Calculated properties

- α-quartz SiO2(0001) with 9.7 geminal silanols per nm², after adding 5.6 HF per nm², one impact of a neutral 50 eV Ar atom, incident along the normal, aimed at a point 0.1 Å from the highest Si atom, on a line that passes 0.63 Å from O 3.1 Å above the top and 0.63 Å from H 2.6 Å above the top, slab at 0 K, depths below the host's highest atom, negative above it: r2SCAN molecular dynamics (remark: the total energy wasn't well conserved; one trajectory, not a mean) ΔE$_{pot}$(t = 0.8 fs) 0.00 eV, ΔE$_{pot}$(t = 5 fs) 0.17 eV, ΔE$_{pot}$(t = 9.2 fs) 1.77 eV, ΔE$_{pot}$(t = 13.5 fs) 9.22 eV, ΔE$_{pot}$(t = 16.1 fs) 13.20 eV, ΔE$_{pot}$(t = 19.1 fs) 11.18 eV
- bare Rh(111), band of the in-plane vibration of H bonded to three Rh (the higher in wavenumber of 2 such; one mode per cell) at the reacting site before the step F* + H* → HF (earlier: HF dissociates at a bond to H), 1.0 nm² cell: r2SCAN+rVV10 (remark: such values missed their lab check in r2SCAN+rVV10) wave number (harmonic) 799 1/cm, harmonic wavenumber after deuteration (H → D) 565 1/cm
- CH2CHNCH2 adsorbed on Al-terminated NiAl(100): detailed balance with unit sticking on RPBE//rev-vdW-DF2 (remark: the same calculation in rev-vdW-DF2 missed its lab check on binding energies) log10 of the thermal desorption rate constant k$_{des}$ in s⁻¹ at 200 °C -5.9, log10 of the thermal desorption rate constant k$_{des}$ in s⁻¹ at 300 °C -1.6, log10 of the thermal desorption rate constant k$_{des}$ in s⁻¹ at 400 °C 1.4
- pristine β-Ga$_{2}$O$_{3}$(010), surface Ga atom (bonded to 3 O, and to Cl of the adsorbate; level with the adsorbate-free surface's top heavy atom) beside reacted Cl2 (split into Cl (on O) and Cl (on Ga)), adsorbed at an areal density of 0.73/nm²: HSE06 ΔSCF on r2SCAN+rVV10 geometries (remark: its lab check passed, but had no case like this; the surface is metastable, as it has a lower form; its calibration, in a metal, may not carry over; other products may be lower) Ga 2p3/2 BE (vs. E$_{vac}$ of the adsorbate-free surface, one-point calibration to experiment) 1124.27 eV